Within r²SCAN+rVV10, the band of the Hf-O stretch of OH bonded to Hf (mixed with the motion of the slab's own bonds; the lower in wavenumber of 2 such; one mode per cell) at the reacting site after the step O-H* + O-Hf(OH)3* → (O)2Hf(OH)2* + H2O (earlier: HfCl4 binds at O-H and loses Cl as HCl, then H2O replaces the grafted group's Cl with OH, releasing HCl (three times)) on amorphous SiO2 surface carrying 4.1 × 10¹⁴ OH/cm² (1.5 nm² supercell) (remark: such values missed their lab check in r2SCAN+rVV10; one small patch, and a learned potential made the glass; the product may have lower forms; less sure, as it couples to atoms that were held) is found to have a harmonic frequency of 612 cm-1.
An ordered monolayer of the carboxylic acid C13H10O2 (R-COOH → RCOO* + ½ H2, R = biphenyl-4-yl) on Ir(111) (clean surface) (4.49 × 10¹⁴ molecules/cm², 2 per cell) was studied in optB88-vdW on rev-vdW-DF2 geometries (remark: not checked against measurements; a thicker slab probably binds a little more strongly), where its reaction energy per molecule relative to the uncoated surface and gas-phase molecules (negative = favorable) equals -1.73 eV.